- LaCoNiP$_{2}$ in I$\bar{4}$m2, +2% biaxial strain in the (001) plane: DFT-r2SCAN magnetic moment per atom 0.37 Bohr magnetons per atom
- MnGa$_{2}$S$_{3}$O in P1: mBJ magnetic moment per atom 0.71 Bohr magnetons per atom
- MnNiTe$_{4}$ in P2/m: BEEF-vdW magnetic moment per atom 0.44 Bohr magnetons per atom
- Mn$_{4}$Pd$_{3}$Ni in P4/mmm: DFT-HSE06 magnetic moment per atom 2.38 Bohr magnetons per atom